bare InP(110), O atom (bonded to H and C, and to In of the surface) of intact adsorbed MeOH, coverage 0.68 per nm²
functional: HSE06 ΔSCF on r²SCAN+rVV10 geometries
remark: not checked against measurements
shift in oxygen 1s binding energy from that of oxygen bonded to hydrogen and carbon in methanol vapour: -0.82 eV